First-principles data

[r2SCAN+rVV10] a free-standing (100) film of 8 cation layers cut from tetragonal (P42/nmc) HfO2, indexed on a 3.6 × 3.6 × 5.2 Å cell, with 3 HF taken up on each face per 37 Å² cell (remark: not checked against measurements; it may have no barrier to the lower form; only metastable): ⟨dM–OH⟩ for surface μ_2-OH = 2.19 Å, average Bader charge per surface OH group with 2 cation neighbors = -0.68 e, mean d(M–H₂O) for surface H₂O bonded to 1 cation = 2.23 Å, mean QTAIM charge of surface H₂O with 1 nearest-neighbour cation = 0.07 e
[DFT-r2SCAN] monoclinic zirconia, Nb_Zr-v_Zr, at the energy minimum of the migration path (remark: a rival form or path lies close; not checked against measurements): ΔV_rel (q = -3, EF = EV) = 4.1 Å^3, trace of the relaxation volume tensor for q = -3, EF at the CBM = 3.7 Å^3
[RPBE//r2SCAN+rVV10] Si(111):F (1 F per top Si), etch step (*Si)2SiF2 + HCl(g) → (*Si)SiClF2 + *SiH (HCl breaking the Si-Si back bond; once the site has reacted with 1 F2), 1.15 nm² surface cell (remark: r2SCAN+rVV10 missed its lab check on barriers; an adsorbed atom starts beneath the surface): E(TS) − E(adsorbed reactants) = 1.90 eV, transition-state energy relative to the separated reactants = 1.96 eV, overall energy barrier (largest rise from any state to a later one) = 1.96 eV
[DD-RSH-CAM] B-tantalum pentoxide, point defect Naᵢ (remark: this charge state isn't settled): nearest-neighbour Na–O distance, charge state +1 = 2.05 Å, nearest-neighbour Na–O distance, charge state 0 = 2.06 Å
[ωB97M-V//PBE0-D3(BJ)] gas-phase reaction ZrBr4 + H2O → ZrBr3(OH) + HBr (remark: not checked against measurements; the barrier from the reactants' complex may be much higher): single-step enthalpy of the transition state relative to separated reactants at 298 K = 17.9 kJ mol⁻¹, ΔG^‡ at 298 K, 1 bar for one step, referenced to isolated reactants = 56 kJ mol⁻¹, ΔG^‡ at 500 K, 1 bar for one step, referenced to isolated reactants = 83 kJ mol⁻¹, ΔG^‡ at 700 K, 1 bar for one step, referenced to isolated reactants = 108 kJ mol⁻¹
[r2SCAN-D4//ωB97X-D3(BJ)] gaseous IrH2F2⁺, triplet, rearranged, cation of: difluorodihydridoiridium (remark: the singlet is spin-contaminated, so the true gap is probably about twice this): singlet–triplet electronic energy gap (ES − ET) = 0.20 eV
[DFT-PBEsol] boron nitride in F4̄3m, point defect Ge_B, q = +1 (remark: from a small supercell, whose images affect the defect strongly): interatomic separation r(Ge-N) for the 4 N atoms closest to Ge = 1.77 Å, radial force constant kr between Ge and each of its 4 nearest N neighbours = 26.5 eV/Å²
[r2SCAN-D4//PBE0-D3(BJ)] the gas-phase reaction TaCl4(NSi2H6) → TaCl4 + NSi2H6, NSi2H6: disilylamido (remark: not checked against measurements): ΔH_diss(298 K) of the bond = 356.3 kJ mol⁻¹
[transition-state theory on ωB97M-V//r2SCAN+rVV10 with a CCSD(T) cluster correction] α-cristobalite SiO2(101) with 4.9 single silanols per nm², etch step (*O)3Si(OH) + HI(g) → (*O)3SiI + H2O(g) (HI replacing OH), 1.63 nm² cell (remark: r2SCAN+rVV10 missed its lab check on barriers): log10 of the rate per empty site in s⁻¹ for gas-phase reactant at 1 Torr crossing the barrier at 25 °C = -15.4, log10 of the rate per empty site in s⁻¹ for gas-phase reactant at 1 Torr crossing the barrier at 250 °C = -8.0, log10 of the rate per empty site in s⁻¹ for gas-phase reactant at 1 Torr crossing the barrier at 600 °C = -3.9, lg(k/s⁻¹) at 25 °C, reactant already adsorbed = -7.7, lg(k/s⁻¹) at 250 °C, reactant already adsorbed = 0.8
[ωB97M-V/SMD//B3LYP-D4] the aqueous cleavage of the Si-N bond of Si(OH)3-NHSi(CH3)3 (a cluster model of SiCN) by F⁻, 3 further explicit waters, etchant at 1 mol/L, associative path (remark: this method missed its lab check): electronic energy of the adduct (third intermediate) referenced to the infinitely separated reactants = -38.5 kJ mol⁻¹, electronic energy of the fourth saddle point (Si–N dissociation step) relative to the separated-reactant asymptote = -28.1 kJ mol⁻¹, electronic energy of the post-reactive complex measured from the reactants at infinite separation = -75.5 kJ mol⁻¹
[ωB97M-V/SMD//B3LYP-D4] Ge wet-etch step modeled by Ge-Ge cleavage of the Ge(OH)₃-GeH₃ cluster with F⁻(aq), microsolvated by 3 extra waters, 1 mol/L etchant, associative route (remark: this method missed its lab check): relative electronic energy of the pre-reactive complex (separated reactants set to zero) = -53.6 kJ mol⁻¹, electronic energy of the first transition state (Ge-F bond formation) relative to the separated reactants = -46.1 kJ mol⁻¹, Eel(INT1, adduct) − Eel(separated reactants) = -43.3 kJ mol⁻¹, electronic energy of TS2 (Ge–Ge bond cleavage) relative to separated reactants = 51.2 kJ mol⁻¹, electronic energy of IM2 (bond cleaved, new group attached to the centre) with respect to the isolated reactants = 45.4 kJ mol⁻¹, electronic energy of the third transition state (hydrogen transfer) with respect to the separated reactants = 70.0 kJ mol⁻¹
[DFT-r2SCAN] SnO2 (P42/mnm) with As on 4.17% of the Sn sites (1.1×10²¹ cm⁻³), periodic array of neutral dopants, at the undoped r2SCAN lattice, no spin-orbit coupling (remark: not checked against measurements; the Fermi level is uncertain): EF − E_CBM = 1.199 eV
[DFT-HSE06] oxygen vacancy in amorphous indium–zinc oxide (In:Zn atomic ratio 2:1), 168-atom supercell, sample 4, EF at the CBM, referenced to ½O₂ (remark: a learned potential made the glass; not checked against measurements): ΔEf of the most stable configuration among the sites, q = +2 = 1.20 eV, ΔEf of the most stable configuration among the sites, q = 0 = 2.47 eV
[r2SCAN+rVV10] Zn-doped Mo(110) with 0.25 ML Zn substituted in the surface layer (remark: the added element's arrangement is assumed): work function Φ = 4.6 eV
[detailed balance with unit sticking on r2SCAN+rVV10//rev-vdW-DF2] SiHBr₃ adsorbate on (021)-oriented C49 TiSi₂ terminated by its Si plane (lattice constants a < c < b) (remark: the same calculation in rev-vdW-DF2 missed its lab check on binding energies): common logarithm of the desorption rate coefficient k_des in s⁻¹ at 200 °C = 12.9, common logarithm of the desorption rate coefficient k_des in s⁻¹ at 300 °C = 13.5, common logarithm of the desorption rate coefficient k_des in s⁻¹ at 400 °C = 13.8
[DFT-PBEsol] asymmetric (1 0 2)/(4̄ 3 2̄) GB with 56° misorientation in MnP-type NiSi (remark: not checked against measurements; a lower structure may exist): excess energy of the grain boundary per unit area = 1.13 J m-2